Computed values

## Zr-for-Al substitution at the Σ5 (310)[001] symmetric tilt grain boundary in NiAl of CsCl type, substituting for Al 1.9 Å from the boundary plane, one solute atom per 0.78 nm²
r2SCAN results
remark: not checked against measurements
segregation energy from a substitutional site in bulk NiAl (negative if bound): -0.99 eV